Rh in Fm-3m, tin as a solute on the (111) face, vicinal (332) face without reconstruction, 12.3 Å terraces separated by close-packed B ledges (triangular microfacets), one Sn solute per 8.0 Å of ledge, replacing an outermost-layer Rh atom at the foot of the ledge
functional: GGA-PBEsol
vertical distance above the unrelaxed step edge: -1.95 Å
lateral position relative to the bulk-terminated step edge (lower-terrace side positive): 0.90 Å
nearest Sn–Rh separation: 2.64 Å